Computed values

1. CaFe12B6 (space group R-3m): r2SCAN + SOC calcium orbital moment m_orb for S ∥ c -0.001 μB, boron orbital moment m_orb for S ∥ c -0.002 μB, calcium orbital moment m_orb for S ∥ a -0.003 μB, boron orbital moment m_orb for S ∥ a -0.003 μB
2. Pb₂VO₂(SeO₃)₂Cl (space group P2₁), r2SCAN-optimized structure: G0W0@r2SCAN calculated min. direct gap 3.08 eV
3. Na₂BiF₆ (space group P4₂/mnm): DFT-r2SCAN E_f -2.58 eV atom⁻¹
4. ScCo₄Ga₃ (space group P4/mmm): r2SCAN + SOC cobalt orbital moment m_orb for S ∥ a 0.041 μB
5. Sr₂Ag₃Au (space group Fmmm): DFT-r2SCAN electric field gradient V_zz at Au 21.1 ×10²¹ V/m², η_Q(Au) 0.00, Au quadrupolar coupling constant C_Q (absolute value) 280 MHz, highest nuclear quadrupole resonance frequency of gold 140 MHz
6. Sr₄Pt₂Al₃ (space group C2/m): DFT-r2SCAN electric field gradient V_zz at Pt 14.3 ×10²¹ V/m², η_Q(Pt) 0.19
7. Na₄Pa₃NpN₈ (space group R3̄m): DFT-r2SCAN E_hull 19 meV/atom
8. FeTiSbO₆ (space group P3̄1c): r2SCAN + SOC iron orbital moment m_orb for S ∥ c 0.014 μB, Fe orbital magnetic moment (spin quantization axis along [1 1̄ 0]) 0.016 μB
9. CuAuF₄ (space group P1̄): DFT-r2SCAN electric field gradient V_zz at Au 9.12 ×10²¹ V/m², η_Q(Au) 0.83, Au quadrupolar coupling constant C_Q (absolute value) 121 MHz, highest nuclear quadrupole resonance frequency of gold 66.9 MHz
10. Ni₃Pd₃Pt₂ (space group Immm): DFT-r2SCAN electric field gradient V_zz at Pt 3.21 ×10²¹ V/m², η_Q(Pt) 0.41
11. SrZnPF (space group P4/nmm): GW (G0W0@r2SCAN) calculated band-gap energy 2.11 eV
12. Y2VO4(AsO4) (space group I-4m2): DFT-r2SCAN single-axis rms displacement u_rms (Y, 298 K) 0.066 Å, single-axis rms displacement u_rms (V, 298 K) 0.064 Å, single-axis rms displacement u_rms (As, 298 K) 0.064 Å, single-axis rms displacement u_rms (O, 298 K) 0.092 Å
13. AgGa₂AsSe₂ (space group I4̄m2): GW (G0W0@r2SCAN) calculated min. direct gap 0.99 eV, calculated energy gap including spin-orbit interaction 0.92 eV, calculated direct band gap with SOC 0.92 eV
14. BiTa₇O₁₉ (space group P6̄c2), Sn incorporated on the Bi sublattice, Δμ at the growth limit of lowest defect ΔH_f: r2SCAN with HSE06 band edges defect formation energy E^f for a mid-gap Fermi level 0.60 eV
15. HgAl₂TeSe₃ (space group P1): r2SCAN+rVV10 electric field gradient V_zz at Hg -9.04 ×10²¹ V/m², η_Q(Hg) 0.42, Hg quadrupolar coupling constant C_Q (absolute value) 84.6 MHz, highest nuclear quadrupole resonance frequency of mercury 43.5 MHz
16. Rh₂IrZn (space group P4/mmm), 193Ir nuclear gamma resonance (NGR) spectrum: DFT-r2SCAN quadrupole splitting ΔE_Q of Ir -1.01 mm/s, electric field gradient V_zz at Ir -6.54 ×10²¹ V/m², η_Q(Ir) 0.00
17. Pb₃BiV₃O₁₂ (space group Cc), r2SCAN-optimized structure: G0W0@r2SCAN calculated min. direct gap 4.26 eV
18. Sc₄IrGa₃ (space group Pmm2), 193Ir nuclear gamma resonance (NGR) spectrum: DFT-r2SCAN quadrupole splitting ΔE_Q of Ir 3.27 mm/s, electric field gradient V_zz at Ir 20.9 ×10²¹ V/m², η_Q(Ir) 0.26
19. KMnH₂Cl₈ (space group P1̄): r2SCAN+U+rVV10 hole mass m_h along the layers 6.3 m0, hole DOS mass m_dh 6.8 m0, N_v at 300 K 4.4e+20 cm^-3, energy separation to the next valence band of the same spin 0.02 eV, energy separation between the spin-up and spin-down valence-band maxima 0.02 eV
20. P3121 Te(10-10) on C2/c Bi2Se3O10(11-1): r2SCAN+rVV10 with HSE06 band edges (remark: this method missed its lab check) conduction-band offset (film minus the substrate) -0.96 eV
21. Bi12SnO20 (space group I23), Al on Sn's site, in the growth that favours it most: r2SCAN with HSE06 band edges (remark: further charges may be stable) defect formation energy E^f for a mid-gap Fermi level -0.13 eV
22. ordered Bi₂Te₁.₅Se₁.₅ (space group R3m), negative charge carriers (e⁻): r2SCAN + SOC (remark: The undoped crystal's own electrons and holes change the coefficient by 10 μV/K or more up to 10¹⁹ per cm³ at 300 K, up to 10¹⁹ at 600 K and up to 10²⁰ at 900 K, and the second set's often at heavier doping and lower temperature too. Those values, of which some even have their sign reversed, hang on the gap, and on giving electrons and holes the same relaxation time. r2SCAN usually makes a gap too narrow. HSE06 gives these bands a gap of 0.17 eV) Seebeck coefficient at 300 K and a carrier concentration of 1e+18 cm⁻³ -63 μV/K
23. BaHgO₂ (space group P6₃22): DFT-r2SCAN electric field gradient V_zz at Hg -75.1 ×10²¹ V/m², η_Q(Hg) 0.03, Hg quadrupolar coupling constant C_Q (absolute value) 702 MHz, highest nuclear quadrupole resonance frequency of mercury 351 MHz
24. La2Co5Ga4 (space group Fmmm): DFT-r2SCAN T_CW 161 K